Calculated properties

formula  space group  theory  remark  highest phonon wavenumber at q = 0 (without LO–TO splitting) [1/cm]
Ga7P5Sb2  R3m  PET-OMat-S (machine-learned potential)  without LO-TO splitting  353